Simulation summary

Compound; Case; Theory; max. bond angle Cl-Zr-O [°]
gaseous ZrCl4(OH2)⁻; doublet, anion of: aquatetrachlorozirconium; ωB97X-D3(BJ); 169